bare (110) face of NiAl, C atom (bonded to H and 2 C; one of 4 alike) of adsorbed MgCp2 (with a ligand detached from its metal), coverage 1.08 per nm² / r2SCAN+rVV10 (remark: partly dissociated, with a bond stretched by over 18%) / bonded C–H distance 1.08 Å / min. C-C bond distance 1.40 Å / largest bonded C–C distance 1.45 Å / height along the surface normal, measured from the adsorbate-free slab's topmost heavy atom 2.4 Å
vacuum-separated ZrO2 (001) slab containing 6 cation planes and constructed from the tetragonal structure (space group P42/nmc), indexed on a 3.6 × 3.6 × 5.2 Å cell, with 2 × (O added as a peroxide) on each face per 26 Å² cell / PBEsol on r2SCAN+rVV10 geometries (remark: not checked against measurements; the bare film is only metastable) / ΔE per O added as peroxide (from bare film + O2, ΔE < 0 favourable) 0.219 eV
TiN (Fm-3m), Os_{Ti} center / r2SCAN / Os Bader charge 1.09 e / local magnetic moment on Os 0 μB / V_rel 0.9 Å³ / d_min(Os-N) 2.15 Å
amorphous SiO2 (low density), reaction Si-O + H2 → Si-H + H-O of one molecule with one Si-O bond, mean over 3 typical bonds / r2SCAN on r2SCAN+rVV10 geometries (remark: the same calculation in r2SCAN+rVV10 missed its lab check on reaction energies; the glass is a bond-switching model; at some sites the attacked bond doesn't fully break) / reaction energy ΔE referenced to the isolated molecule and the bare glass, negative if favorable 1.78 eV
the reaction MoF6* + SiCl3* → MoF5* + SiCl3F* on Si-terminated hexagonal MoSi2(10-11) / harmonic transition-state theory on optB88-vdW//rev-vdW-DF2 (remark: the same calculation in rev-vdW-DF2 missed its lab check on barriers; the surface itself rearranges; only an estimate, as no saddle converged; further bonds break past the saddle) / log10 of the forward rate coefficient in s⁻¹ per surface site at 200 °C, for unit coverages of the reactants 0.9 / log10 of the forward rate coefficient in s⁻¹ per surface site at 300 °C, for unit coverages of the reactants 2.9 / log10 of the forward rate coefficient in s⁻¹ per surface site at 400 °C, for unit coverages of the reactants 4.2 / log10 of the reverse reaction rate per site in s⁻¹ at unit coverages and 300 °C -0.8
the reaction CH3OH* → CH2OH* + H* on Ru(10-15) precovered with 1.2 dmpd per nm², 1.69 nm² cell, dmpd: 2,4-dimethylpentadienyl / harmonic transition-state theory on optB88-vdW//rev-vdW-DF2 (remark: the same calculation in rev-vdW-DF2 missed its lab check on clean surfaces' barriers; any barrier to entering the layer is left out) / log10 γ (reaction probability per gas-phase collision with the surface, no blocking by the layer, 300 °C) -0.2
In3AlAs4 (P-43m), Re_{Al} center, an ordered alloy / r2SCAN+rVV10 with HSE06 band edges (remark: spin-orbit coupling matters here, and is left out; less sure for a partly filled d or f shell) / ε(0/+) − Ev 0.58 eV / Ec − ε(0/+) 0.46 eV
zinc-blende GaAs, S_{As}-Ga_{As} complex, in its lowest form at each charge / r2SCAN / defect relaxation volume for q = 0 1.3 Å³ / (dE_f/dε_∥)_min over orientations, (001) biaxial strain, tension positive, q = 0 -21 meV/% / maximum dE_f/dε over defect orientations for biaxial tensile strain in the (001) plane, charge state 0 5 meV/% / strain sensitivity of the defect formation energy under [110] uniaxial tensile stress, signed minimum over orientations (q = 0) -28 meV/% / strain derivative of the defect formation energy for uniaxial stress along [110] (tensile strain positive), charge state 0, maximum over defect orientations 22 meV/%
fluorinated α-Al2O3(0001) with 15.3 bridging F per nm², recoil ejection of F from the surface, kick 50° from the outward normal at a random open azimuth to the F atom, which has 2 F-Al bonds to the surface and is outermost, 1.37 nm² cell at 0 K / r2SCAN (remark: not checked against measurements) / rigid dissociation energy for loss of neutral F (no atoms relaxed) 7.85 eV
surface reaction Ir(cyclo[CCHCHCHCH])(cod)(ads) → Ir(cod)(ads) + cyclo[CCHCHCHCH](ads) on Ir(211), cod: 1,5-cyclooctadiene / harmonic transition-state theory on RPBE//rev-vdW-DF2 (remark: an adsorbate's ring lies on the surface, and has nearly left its metal; no saddle, and the path may rise further) / log10(kf/s⁻¹) at 200 °C 7.6 / log10(kf/s⁻¹) at 300 °C 8.5 / log10(kf/s⁻¹) at 400 °C 9.1
diffusion of the interstitial N along the coincidence interface of Al-terminated θ-CuAl2(001) with O-terminated α-quartz SiO2(0001), matched at 3:5 surface cells, rotated by 15°, SiO2 strained by 3.5% and -0.4% / r2SCAN (remark: this method missed its lab check; an idealized interface; some host atoms leave their sites in the lowest form) / diffusion barrier along [010] 2.39 eV / diffusion barrier along [-100] 2.39 eV / lowest-direction migration energy relative to bulk 0.62 eV / migration barrier in the easiest direction minus the bulk's, plus the segregation energy -0.70 eV
NiSi2 (Fm-3m), iridium diffusion via vacancies, on Ni's site, paired with a vacancy of Ni / optB86b-vdW on r2SCAN geometries (remark: not checked against measurements) / impurity–vacancy binding energy (positive if attractive) 0.00 eV
amorphous In-Ga-Zn oxide (In:Ga:Zn = 5:1:6), O atom (of a hydroxyl; neighbours In at 2.24 Å (which has 6 O), In at 2.28 Å (6 O), In at 2.34 Å (6 O); H at 0.996 Å; 1.0 Å from the defect) at interstitial H (charge +1; as a hydroxyl; nearest metals Zn at 2.4 Å, In at 2.5 Å, In at 2.6 Å, In at 2.7 Å and In at 3.0 Å) / r2SCAN (remark: such values missed their lab check; a learned potential made the glass; the structure isn't a minimum in HSE06) / C_Q(¹⁷O) -4.79 MHz / quadrupolar asymmetry parameter ηQ 0.05
HNMe2 adsorbed on fluorinated bixbyite Y2O3(111), with 9.3 F per nm², coverage 0.52 per nm², intact / ωB97M-V//r2SCAN+rVV10 (remark: not checked against measurements; one of several forms of this termination) / E_ads (negative for stable adsorption) -1.16 eV
gaseous ZnEt2, name: diethylzinc (DEZ) / binary-encounter-Bethe (BEB) theory on G0W0 levels//ωB97X-D3(BJ) (remark: not checked against measurements) / kiz (Maxwellian, Te = 2 eV) 4.3e-16 m³/s / kiz (Maxwellian, Te = 3 eV) 3.3e-15 m³/s / kiz (Maxwellian, Te = 5 eV) 2.1e-14 m³/s / kiz (Maxwellian, Te = 10 eV) 1.1e-13 m³/s
amorphous oxide with a metal composition of In:Ga:Zn = 2:3:1, O atom (bonded to 2 Ga and 2 Zn; 3.90 Å from the defect) at interstitial H (charge -1; as H on metal; nearest metals In at 1.8 Å, Zn at 1.9 Å, Ga at 2.3 Å, In at 2.6 Å and In at 3.5 Å) / LAK on r2SCAN geometries (remark: such values missed their lab check; a learned potential made the glass; usually not the lowest form at this charge; includes a lasting rearrangement of the glass) / C_Q(¹⁷O) 3.34 MHz